We ran GGA-PBEsol on a random distribution of Ga on the Al sublattice of cubic scandium trialuminide (Pm-3m) (c = 5.8/100 per lattice site, or 8% relative to Al sites only) and found that its shortest Ga–Ga distance is 2.90 Å, its closest Ga···Sc contact is 2.84 Å, its closest Ga···Al contact is 2.86 Å, its shortest Sc–Sc distance is 4.01 Å, its closest Sc···Al contact is 2.86 Å and its shortest Al–Al distance is 2.85 Å.